DFT results

KHIBr (P63mc)
functional: r²SCAN+D3(BJ)
hole mass (harmonic mean over directions): 2.127 m_e
highest zone-centre vibration of the computed cell: 1436 cm⁻¹
energy of mixing from KHBr2 and KHI2 in the P63/mmc structure: 2.064 meV/atom

ordered Mg0.25Zn0.5Cd0.25Te0.25S0.25Se0.5 (Pm)
functional: PBEsol
hole mass (harmonic mean over directions): 0.278 m_e
shear modulus (Hill average): 19.99 GPa
Young's modulus (Hill average): 53.45 GPa
highest zone-centre vibration of the computed cell: 302.1 cm⁻¹
energy of mixing from MgZn2CdS2Se2 and MgZn2CdTe2Se2 in the Pm structure: 20.74 meV/atom
Poisson's ratio (Hill average): 0.337

In4GaBAs6 (Cm)
functional: HSE06
remark: doubtful: the gap is so narrow that the bands may be inverted
hole mass (harmonic mean over directions): 0.075 m_e

B6P (R-3m), at 5 GPa
functional: LDA
hole mass (harmonic mean over directions): 0.758 m_e

Sn2Ge2RuP4 (P1)
functional: LDA
hole mass (harmonic mean over directions): 1.228 m_e

ordered BeSi0.5Ge0.5P1.5Sb0.5 (P1)
functional: PBEsol+SOC
remark: doubtful: the gap is so narrow that the bands may be inverted
hole mass (harmonic mean over directions): 0.224 m_e

ordered VCoSi0.25Ge0.75 (P-43m)
functional: LDA
remark: doubtful
hole mass (harmonic mean over directions): 1.388 m_e

ordered KLiCdSe1.5S0.5 (C2)
functional: r²SCAN+D3(BJ)
hole mass (harmonic mean over directions): 0.605 m_e